8-cation-layer free-standing (111) slab of cubic P-43m HfO2, both faces clean, not allowed to lower its symmetry by PBEsol on r²SCAN+rVV10 geometries (remark: not checked against measurements; keeps its phase only while its symmetry is held) -> surface formation energy (mean of both faces) 1.17 J/m^2, relative energy ΔE referenced to monoclinic P21/c bulk 359.2 meV per cation, unsigned vacuum potential jump ΔV_vac between opposite faces 0.04 eV